First-principles data

1. Bi2Po in P21/m: r²SCAN+rVV10 formation energy 0.05 eV per atom